Within r2SCAN, from the optical spectrum, Pd3Mg5Ca2 (P4/mbm) is found to have an ωp,intra of 4.60 eV.
C14 Al2Hf (P6_3/mmc) was studied in r2SCAN, from the optical spectrum, where its ωp,intra equals 2.38 eV.